[r2SCAN meta-GGA] KSi2N3 in No. 36: net magnetization = 0.00 Bohr magnetons per atom
[r2SCAN meta-GGA] AgScP2S6 in No. 163: net magnetization = 0.00 Bohr magnetons per atom
[r2SCAN meta-GGA] Nd2TeS2 in P-3m1 (remark: 4f moments left out): net magnetization = 0.00 Bohr magnetons per atom
[r2SCAN meta-GGA] CsAsF6 in No. 216: net magnetization = 0.00 Bohr magnetons per atom